AgGa₃As₂Se₂ (No. 115)
functional: AMSET without the carriers' screening of phonons (r²SCAN's bands fitted to HSE06's, with spin-orbit coupling)
peak n-type thermoelectric power factor S²σ at 600 K along the most favorable axis, from AMSET: 8.6 μW/(cm K²)
electrical conductivity at an electron concentration of 10¹⁹ cm⁻³ and 600 K (AMSET): 532 S/cm
AMSET carrier mobility at an n-type doping level of 10¹⁹ cm⁻³ and T = 600 K: 332 cm2/V·s